{"formula": "Hg2CdS3", "sg": "Imm2, #44", "case": "(100) surface, 6.2 Å film", "xc": "WC", "ionization energy [eV]": 5.63}
{"formula": "ZnLaSi", "sg": "P-6m2, #187", "case": "(11-20) surface, 23.0 Å film", "xc": "GAM", "remark": "doubtful: it includes the strain energy of another functional's geometry", "surface energy [J/m2]": 1.06}
{"formula": "Ag2SnTe3", "sg": "Cc", "case": "neutral Sn vacancy, 36-atom cell", "xc": "DFT-HSE06", "remark": "doubtful: a missing or small moment may come from starting with too little spin, or none", "calculated gap between filled and empty levels [eV]": 0.000}
{"formula": "MoNb2Si2", "sg": "P4/mbm, #127", "case": "neutral Nb antisite on the Mo site (Nb_Mo), 30-atom cell", "xc": "DFT-r2SCAN", "density of states within about 0.4 eV of the Fermi level [states/eV per atom]": 0.570}
{"formula": "Pd4Mg8Ca", "sg": "C2/m, #12", "case": "Cu dopant on a Pd site (Cu_Pd), 1 in 8", "xc": "DFT-PBEsol", "substitution energy [eV]": 1.31}
{"formula": "Sr6TiO8", "sg": "Fm-3m", "case": "Sc substituting for Sr, 1 in 12", "xc": "DFT-HSE06", "remark": "doubtful", "net spin moment of the cell [μB]": 1}
{"formula": "InGa4As5", "sg": "I-4m2", "xc": "r²SCAN+rVV10", "hole mass (harmonic mean over directions) [m_e]": 0.106}
{"formula": "Sn2CaS3", "sg": "I4/mmm, #139", "xc": "optB88-vdW", "volume [Å³/atom]": 25.0}
{"formula": "Co2Pt2Ni3", "sg": "I4/mmm", "xc": "DFT-PBEsol", "transverse speed of sound in a polycrystal [km/s]": 2.670, "elastic Debye temperature [K]": 390.1}
{"formula": "NbTaC", "sg": "P3m1, #156", "xc": "vdW-DF-C09", "density of states within about 0.4 eV of the Fermi level [states/eV per atom]": 0.375}
{"formula": "AuYBaTe3", "sg": "Cmcm, #63", "xc": "DFT-r2SCAN", "volume [Å³/atom]": 32.3}
{"formula": "Ni4CuCo3", "sg": "P2/m, #10", "xc": "EAM (force field)", "shear modulus (Hill average) [GPa]": 74.96, "Young's modulus (Hill average) [GPa]": 196.7, "highest zone-centre vibration of the computed cell [cm⁻¹]": 314.3, "energy of mixing from Co3Ni5 and Co3Cu5 in the P2/m structure [meV/atom]": 4.846, "Poisson's ratio (Hill average)": 0.312, "longitudinal speed of sound in a polycrystal [km/s]": 5.553}